TeSO6 [R-3]
functional: DFT-LDA
volume: 9.2 Å³ per atom

FeZnTe2 [P-4m2]
functional: r2SCAN meta-GGA
magnetic moment: 0.00 μB per atom